{"compound": "bilayer of a-Al₂O₃ on top of a-InGa₃Zn₂O₈", "system": "O atom (bonded to 3 Al at 1.79 to 1.82 Å; 2.6 Å from the defect's centre; 5.3 Å into the amorphous Al2O3 from the other interface) at an O vacancy with added N (charge 0; spin moment 1 μB; 5.2 Å into the amorphous Al2O3 from the interface) in a stack", "method": "PBEsol ΔSCF on HSE06 geometries", "remark": "atoms' shifts narrowly missed their lab check; one small model of the interface; the mean of any spin-split line; includes a wider rearrangement of the stack", "O 1s core-level shift (CLS) referenced to the same atom in the defect-free cell [eV]": -0.15}